Formula & Space group & Case & Method & Result \\
\hline
orthorhombic BaSm₂O₄ & Pnma & - & r2SCANh & static dielectric constant 20.1 \\
H3O2 & C2/c & - & r2SCAN+rVV10 & density 1.52 g/cm³; energy above competing phases 102 meV/atom; cohesive energy 3.39 eV/atom \\
rhombohedral Ca₃MnO₄ & R3̄m & - & DFT (r2SCAN) & largest atomic moment 4.26 μB; magnetisation 0.00 T; lead of parallel spins over the best other order -12 meV per magnetic atom \\
2H-LiNbS₂ & P6₃/mmc & temperature: 300 & hybrid DFT (HSE06) & lattice thermal conductivity in its best direction at 300 K by the Boltzmann equation in HSE06 20.78 W/(m K); mean lattice thermal conductivity with one isotope of each element at 300 K by the Boltzmann equation in HSE06 14.88 W/(m K); share of the heat-carrying phonons' scattering that is by four-phonon collisions at 300 K by the Boltzmann equation in HSE06 8.0 %; free path beyond which half of the heat is carried at 300 K by the Boltzmann equation in HSE06 32.8 nm; lattice thermal conductivity along a at 300 K by the Boltzmann equation in HSE06 20.78 W/(m K); lattice thermal conductivity along b at 300 K by the Boltzmann equation in HSE06 20.78 W/(m K) \\